{"formula": "Co2NiSi6", "sg": "I4/mmm", "xc": "GGA-PBE", "lattice constant a [Å]": 3.797, "lattice constant c [Å]": 16.13, "density [g/cm³]": 4.926, "mean distance to the nearest neighbour [Å]": 2.313, "shortest distance between two atoms [Å]": 2.301}
{"formula": "covellite CuS", "sg": "P63/mmc", "case": "point defect N_S (4-fold site), 5.56% N", "xc": "GGA-PBEsol", "lattice constant a [Å]": 3.702, "lattice constant c [Å]": 16.08, "mean distance from the doped site to its 4 nearest neighbours [Å]": 1.896, "change in volume per atom [%]": -2.846}
{"formula": "CuPt-ordered In2AsSb", "case": "point defect Cd_In (next to 1 As and 3 Sb), 1 in 14", "xc": "GGA-PBEsol", "lattice constant a [Å]": 4.431, "lattice constant c [Å]": 22.05, "mean distance from the doped site to its 4 nearest neighbours [Å]": 2.712, "change in volume per atom [%]": -0.538}
{"formula": "ZnSiO3", "sg": "R32", "case": "point defect Cd_Zn, 1 in 8", "xc": "GGA-PBEsol", "lattice constant a [Å]": 4.959, "lattice constant c [Å]": 12.81, "mean distance from the doped site to its 3 nearest neighbours [Å]": 2.098, "change in volume per atom [%]": 2.019}
{"formula": "Hg3ZnS3Se", "sg": "Pm", "xc": "r2SCAN meta-GGA", "lattice constant a [Å]": 6.784, "lattice constant b [Å]": 4.142, "lattice constant c [Å]": 7.177, "density [g/cm³]": 6.937, "mean distance to the nearest neighbour [Å]": 2.466, "mean distance from Zn to its 4 nearest neighbours [Å]": 2.412}
{"formula": "Sn5Ge4Si", "sg": "Cm", "case": "point defect Ga_Sn (site 3 of 5), 1 in 15", "xc": "GGA-PBEsol", "lattice constant a [Å]": 7.390, "lattice constant b [Å]": 4.269, "lattice constant c [Å]": 17.82, "mean distance from the doped site to its 4 nearest neighbours [Å]": 2.600, "change in volume per atom [%]": -1.756}
{"formula": "Na2H6SeSO10", "sg": "P1", "case": "point defect Pb_Na (site 1 of 2), 1 in 4", "xc": "r2SCAN meta-GGA", "lattice constant a [Å]": 5.778, "lattice constant b [Å]": 5.469, "lattice constant c [Å]": 8.006, "mean distance from the doped site to its 6 nearest neighbours [Å]": 2.600, "change in volume per atom [%]": 1.989}
{"formula": "WRuP2", "sg": "Pmn21", "case": "Zr substituting for W, 25% Zr", "xc": "GGA-PBEsol", "lattice constant a [Å]": 3.231, "lattice constant b [Å]": 5.709, "lattice constant c [Å]": 6.200, "mean distance from the doped site to its 6 nearest neighbours [Å]": 2.591, "change in volume per atom [%]": 4.418}
{"formula": "HfZrNi2Sn2", "sg": "R3m", "xc": "DFT-LDA", "lattice constant a [Å]": 4.244, "lattice constant c [Å]": 20.80, "density [g/cm³]": 9.591, "mean distance to the nearest neighbour [Å]": 2.589, "shortest distance between two atoms [Å]": 2.579}
{"formula": "PtSSe", "sg": "P21/m", "xc": "PBE+D3(BJ)", "lattice constant a [Å]": 4.744, "lattice constant b [Å]": 3.679, "lattice constant c [Å]": 6.366, "density [g/cm³]": 9.151, "mean distance to the nearest neighbour [Å]": 2.437, "β of the conventional cell [°]": 90.25}
{"formula": "TiBrCl", "sg": "P4/nmm", "xc": "DFT-LDA", "lattice constant a [Å]": 4.411, "lattice constant c [Å]": 6.216, "density [g/cm³]": 4.483, "mean distance to the nearest neighbour [Å]": 2.686, "shortest distance between two atoms [Å]": 2.660}
{"formula": "Li2TaNbO6", "sg": "R-3", "xc": "GGA-PBE", "lattice constant a [Å]": 5.210, "lattice constant c [Å]": 13.85, "density [g/cm³]": 5.870, "mean distance to the nearest neighbour [Å]": 1.998, "shortest distance between two atoms [Å]": 1.995}